r2SCAN+rVV10 on rev-vdW-DF2 geometries run on unmodified aluminum (111), ordered monolayer of the phosphonic acid C6H2F5O3P (R-PO(OH)2 → RPO3H* + ½ H2, R = pentafluorophenyl), 3.63 molecules per square nanometre, with 2 in the computational cell (remark: not checked against measurements; a thicker slab binds a little more weakly) finished: monolayer formation energy per molecule from the uncoated substrate and the vapor (negative values favorable) = -2.87 eV
harmonic transition-state theory on optB88-vdW//rev-vdW-DF2 run on CH3CHNCH3* dissociating to CH3CNCH3* + H* on Al/Cu-terminated η2-CuAl(001) (b < c < a) (remark: the same calculation in rev-vdW-DF2 missed its lab check on barriers) finished: log10(kf/s⁻¹) at 200 °C = 9.3, log10(kf/s⁻¹) at 300 °C = 10.1, log10(kf/s⁻¹) at 400 °C = 10.6, lg(k_rev/s⁻¹) at 300 °C, site-normalised, unit coverages = 8.9, log10 of the reactive sticking probability at 300 °C = 0.0
r²SCAN run on Ti vacancy in a stack of amorphous HfO2 between TiN(001) electrodes, electrode site coordinated to 6 N, 4.2 Å in from interface 1, density per area 8.6×10¹³ cm⁻² (remark: one site in one model; not checked against measurements) finished: E_f at the electrode's Fermi level vs. hcp Ti = 3.38 eV
r2SCAN+rVV10 run on initially bare Rh(100), after adsorbing 13.9 Cl per nm², reaction Cl(g) → Cl(surface), 1.15 nm² cell (remark: this method missed its lab check; a rebuilt layer, which a real surface needn't reach; its electronic state is in doubt; r2SCAN+rVV10's magnetism here may be an artefact) finished: ΔEr averaged over coverage from 0 to this value = -2.99 eV
LDA + Kubo-Greenwood on PBEsol geometries run on amorphous-phase Ni3Al, melt-quenched, ferromagnetic initial moments, static lattice (remark: the same calculation in PBEsol missed its lab check on glasses; a learned potential made the glass) finished: channel-resolved ρ0, spin parallel to the initial moments = 160 micro-ohm cm, residual resistivity for spin opposite the initial magnetization, that channel alone = 160 micro-ohm cm
PBEsol on r2SCAN geometries run on Au (gold) (#225), solute Hf atoms (remark: the same calculation in r2SCAN missed its lab check on differences between solutes) finished: equilibrium Ea for diffusion via vacancies, from the ground-state site = 2.13 eV
HSE06 on r2SCAN geometries run on amorphous ternary oxide containing indium and zinc in a mole ratio of 2 to 1, H atom (neighbours In at 1.74 Å (which has 4 O); nearest O at 2.68 and 2.69 Å) at an O vacancy with one H 3.7 Å away (charge -1; as H on metal; the missing O was bonded to 1 In and 2 Zn; the metals nearest to the vacant site are Zn at 1.7 Å, In at 1.8 Å, Zn at 1.8 Å, Zn at 3.0 Å and In at 3.4 Å) (remark: such values missed their lab check, which had only other elements; a learned potential made the glass; it may ionize in a larger cell; metals trap two of the electrons, and in HSE06 such forms are almost never as stable as charge +1) finished: C_Q (e²qQ/h) of ²H = 0.061 MHz, electric-field-gradient (EFG) asymmetry η = 0.14
r²SCAN run on CdTe:Cl (F-43m, N_Cl = 2.3×10²⁰ cm⁻³, 1.56% of Te sites), periodically repeated neutral impurities, r2SCAN+rVV10 lattice of the pure host (remark: not checked against measurements) finished: spin–orbit coupling (SOC) contribution to the Fermi level position above the conduction band bottom for rigid-band filling of the pure host to the same electron density = 0.012 eV
HISS run on zinc-blende SiGe (#216), complex of P at the Si position and a vacant Si site, atomically ordered alloy, net magnetization 2 μB/cell (q = -1), 1 μB/cell (q = -2) (remark: the same atoms are lower as another defect; the spin is unsure; such values missed their lab check) finished: vertical excitation energy from the defect level to the CBM, initial charge state -2 = 0.45 eV, vertical photoluminescence energy for hole capture at charge -2 = 0.90 eV, vertical photoionization energy for hole emission from charge state -1 = 1.32 eV
harmonic transition-state theory on optB88-vdW//rev-vdW-DF2 run on the reaction SiH3OCH3* → CH3O* + SiH3* on Si-terminated ZrSi2(021) (axes c < a < b) (remark: the same calculation in rev-vdW-DF2 missed its lab check on barriers) finished: log10(kf/s⁻¹) at 200 °C = 11.4, log10(kf/s⁻¹) at 300 °C = 11.7, log10(kf/s⁻¹) at 400 °C = 12.0, lg(k_rev/s⁻¹) at 300 °C, site-normalised, unit coverages = -0.9, log10 of the reactive sticking probability at 300 °C = -0.3
r2SCAN+rVV10//rev-vdW-DF2 run on the reaction CNH2* → CNH* + H* on Al/Cu-terminated θ-CuAl2(101) (remark: the same calculation in rev-vdW-DF2 missed its lab check) finished: energy barrier for the surface reaction from the adsorbed initial state = 1.10 eV
RPBE on r2SCAN geometries run on Ni2Al3 (P-3m1), Sc migration by the vacancy mechanism, on Al's site, paired with a vacancy of Al (remark: not checked against measurements; an upper bound; activation energies built on it missed their lab check) finished: migration barrier within the (001) plane = 1.24 eV, upper bound on the migration barrier for three-dimensional diffusion = 1.55 eV, peak energy of the highest impurity–vacancy exchange step, measured from the most strongly bound impurity–vacancy pair = 0.21 eV
transition-state theory on r2SCAN+rVV10 run on amorphous SiOₓ with x = 1.75 (modelled as Si40O70), one N2 molecule, at one cell's bottleneck, in a ring of 8 Si and 8 O atoms, centred 2.34 Å from the nearest atom of the undisturbed glass, closest contact N to O 2.64 Å (remark: not checked against measurements; the glass is a bond-switching model; uncertain by an order of magnitude or more; a real film may be far more permeable) finished: cell-specific log10 permeability (mol/(m s Pa), dilute gas, T = 25 °C) = -20.4, cell-specific log10 permeability (mol/(m s Pa), dilute gas, T = 200 °C) = -18.3, cell-specific log10 permeability (mol/(m s Pa), dilute gas, T = 400 °C) = -17.2, cell-specific log10 permeability (mol/(m s Pa), dilute gas, T = 900 °C) = -15.9
r²SCAN run on amorphous phase of In-Ga-Zn-O with 5:1:3 cation stoichiometry, O atom (bonded to 3 In and 1 Zn; 3.09 Å from the defect) at an O vacancy (charge 0; the missing O was bonded to 3 In and 1 Zn; nearest metals Zn at 1.7 Å, In at 2.0 Å, In at 2.2 Å, In at 2.8 Å and Zn at 3.0 Å) (remark: not checked against measurements; a learned potential made the glass; it may ionize in a larger cell; with the core hole its sign may differ) finished: initial-state ΔBE(O 1s) vs. the O mean in the defect-free film = 0.02 eV, initial-state O 1s core-level binding energy shift relative to the same atom in the defect-free structure = -0.01 eV
r2SCAN+rVV10 run on initially bare Ir(100), after adsorbing 10.2 Cl per nm², reaction 1/2 Cl2(g) → Cl(surface), 1.18 nm² cell (remark: this method missed its lab check) finished: ΔEr averaged over coverage from 0 to this value = -1.93 eV, average ΔE of reaction over the coverage range from 6.8 per nm² to the present coverage = -1.16 eV
r2SCAN+rVV10 run on AlN(10-10) surface with each top-layer Al capped by one NH2 and each top-layer N by one H, band of the rock of NH2 bonded to Al (mixed with the wag of NH2 bonded to Al; the higher in wavenumber of 2 such; one mode per cell) at the reacting site after the step N-H* + HfCl4 → N-HfCl3* + HCl, 0.9 nm² surface cell (remark: noisy force constants; the product may have lower forms) finished: contribution of the assigned motion to the band = 40 %